Simulation summary

Q: What does LAK on r2SCAN geometries give for an O atom (bonded to 1 Ga and 3 Zn at 1.86 to 2.03 Å) in a-InGaZnO (In:Ga:Zn = 1:3:6) (sample 2, generated by quenching, no defect introduced) (remark: such values missed their lab check; a learned potential made the glass)?
A: The C_Q(¹⁷O) is -1.62 MHz.

Q: What does rev-vdW-DF2//r2SCAN+rVV10 give for the removal of one surface atom as InF3(g) on fluorinated (111) facet of bixbyite-structured In2O3 carrying 3.4 bridging fluorine atoms per square nanometer, after taking up 1.1 HF per square nanometer (1.78 nm² supercell) (remark: not checked against measurements; a rebuilt layer, which a real surface needn't reach; an upper bound)?
A: The removal energy of the most easily removed site found, with surface species providing any ligands is 4.96 eV.

Task: estimate the r2SCAN meta-GGA result for an O atom (bonded to 2 In and 2 Zn; 3.07 Å from the defect) at an O vacancy holding one H (charge -1; as H on metal; the missing O was bonded to 2 In, 1 Ga and 1 Zn; nearest metals Zn at 1.9 Å, Ga at 2.0 Å, In at 2.1 Å, In at 2.4 Å and Ga at 3.4 Å) in a-InGaZnO (In:Ga:Zn = 3:1:2) (remark: not checked against measurements; a learned potential made the glass; it may ionize in a larger cell; metals trap two of the electrons, and in HSE06 such forms are almost never as stable as charge +1; without the cell's charged background, about 0.2 eV higher per unit of positive charge; with the core hole its sign may differ).
Answer: initial-state ΔBE(O 1s) vs. the O mean in the defect-free film 0.58 eV and O 1s binding energy shift in the initial-state approximation, relative to the same atom without the defect 0.10 eV

Q: What does vdW-DF2 give for Hf(NMe2)4 adsorbed on W(110), with half a layer of O in threefold hollows (2×1) (adsorbed without dissociation, 0.88/nm²) (remark: not checked against measurements; partly dissociated, with a bond stretched by over 18%; at best metastable, as a reacted form is lower in r2SCAN+rVV10)?
A: The electronic adsorption energy ΔE_ads, exothermic negative is -1.76 eV.

Task: estimate the ωB97X-D3(BJ) result for the gas-phase ligand exchange Ir(Me-amd)(CO)2 + BH3 → IrH(CO)2 + BH2N(C(CH3)(NCH3))(CH3) (Me-amd: N,N'-dimethylacetamidinate).
Answer: d(Ir–H) of the new bond in the first product 1.54 angstrom, Mayer bond order of the first product's new iridium–hydrogen bond 0.97, charge on Ir in the first product from Hirshfeld population analysis -0.01 e, new B–N bond length in the second product 1.60 angstrom, MBO(B–N) for the new bond in the second product 1.62 and B Hirshfeld charge (product 2) 0.03 e

Task: estimate the HSE06 on r2SCAN geometries result for an O atom (bonded to 1 In and 3 Zn; 3.50 Å from the defect) at an O vacancy holding two H (charge +2; as one H on metal and a hydroxyl; the missing O was bonded to 2 Ga and 1 Zn; nearest metals Ga at 1.8 Å, Zn at 1.9 Å, Ga at 2.0 Å, Ga at 3.2 Å and Ga at 3.4 Å) in amorphous In-Ga-Zn oxide (In:Ga:Zn = 1:1:4) (remark: such values missed their lab check; a learned potential made the glass).
Answer: C_Q(¹⁷O) 3.68 MHz

Task: estimate the PBE0-D3(BJ)//ωB97X-D3(BJ) result for the exchange reaction SiBr4(g) + Zn(C2H5)2(g) → SiBr3CH2CH3(g) + Zn(C2H5)Br(g) (remark: not checked against measurements).
Answer: enthalpy change of the reaction at 298 K -126.4 kJ mol⁻¹

Q: What does r2SCAN meta-GGA give for substitutional In (InC) in cubic diamond (C) (+1 charge state with 2 unpaired e⁻) (remark: rough, as its spin state depends on the k-points)?
A: The nearest-neighbor In–C distance is 1.88 angstrom, the bond-stretching force constant k between In and its nearest C neighbor is 32.1 eV/Å², the d(In–C) for the 2nd–4th nearest C atoms is 1.93 angstrom and the bond-stretching force constant between indium and each of its 2nd to 4th closest carbon atoms is 20.1 eV/Å².